First-principles data

Formula, Method, Remark, Largest W-O bond length inside the adsorbate [angstrom]
WHO2Cl adsorbed on W(110), rev-vdW-DF2, "some starts fell apart, so it may be short-lived", 1.93